Computed values

At the DFT (r2SCAN) level, triclinic Ca2MgV2O8·2H2O (P-1) shows an electron mass (at 16° from [110]) of 2.9 m_e, an electron mass (at 18° from a) of 5.7 m_e and an electron mass (at 4° from the normal to the ab plane) of 26 m_e.
According to DFT (r2SCAN), rhombohedral Cs2SiO6H6 (R-3) has an electron mass (in the ab plane) of 0.48 m_e and an electron mass (along c) of 0.43 m_e.
According to r²SCAN+rVV10, monoclinic AuKAsS3 (C2/m) has an electron mass (along b) of 0.22 m_e, an electron mass (at 7° from c) of 0.59 m_e and an electron mass (at 7° from the normal to the bc plane) of 1.1 m_e.
According to r²SCAN+rVV10, rhombohedral ZnSrAsI (R-3m) has an electron mass (in the ab plane) of 0.10 m_e.
According to DFT (r2SCAN), triclinic Bi2K2O5 (P1) has an electron mass (at 16° from the normal to the bc plane) of 1.2 m_e, an electron mass (at 17° from b) of 2.0 m_e and an electron mass (at 12° from the normal to the ab plane) of 4.4 m_e.
According to DFT (r2SCAN), orthorhombic Cu2Ba3O5 (Immm) has an electron mass (along b) of 2.6 m_e and an electron mass (along c) of 44 m_e.
According to r²SCAN+rVV10, Cs3PaTe8 (I-42m) has an electron mass (in the ab plane) of 10 m_e and an electron mass (along c) of 7.7 m_e.
At the DFT (r2SCAN) level, trigonal MgCa2O3 (P-3m1) shows an electron mass (in the ab plane) of 0.61 m_e and an electron mass (along c) of 1.0 m_e.
At the DFT (r2SCAN) level, monoclinic PdAg2P2O7 (C2/c) shows an electron mass (along c) of 1.2 m_e, an electron mass (along b) of 2.9 m_e and an electron mass (normal to the bc plane) of 14 m_e.
According to r²SCAN+U, rhombohedral VCrO3 (R-3) has an electron mass (in the ab plane) of 4.7 m_e.
At the r²SCAN+rVV10 level, triclinic ScCuRbBr6 (P1) shows an electron mass (along b) of 11 m_e.
At the DFT (r2SCAN) level, trigonal GaTlTeO6 (P-31c) shows an electron mass (in the ab plane) of 0.20 m_e and an electron mass (along c) of 0.19 m_e.
According to r²SCAN+rVV10, monoclinic BeCsP (C2/m) has an electron mass (along b) of 0.45 m_e, an electron mass (at 14° from the normal to the bc plane) of 0.74 m_e and an electron mass (at 14° from c) of 2.7 m_e.
At the r²SCAN+rVV10 level, PbSe (P63/mmc) shows an electron mass (in the ab plane) of 0.21 m_e and an electron mass (along c) of 0.090 m_e. Experimentally, PbSe (Fm-3m) has an electron mass of 0.3 m_e (average weighted mass). Experimentally, PbSe (NaCl type, Fm-3m) has an electron mass of 0.3 m_e (300 K, density-of-states).
According to r²SCAN+rVV10, hexagonal ordered W0.75Mo0.25Te1.5Se0.5 (P-6m2) has an electron mass (in the ab plane) of 0.31 m_e.
According to DFT (r2SCAN), Sb2(SO4)3 (R-3c) has an electron mass (in the ab plane) of 1.4 m_e and an electron mass (along c) of 1.5 m_e.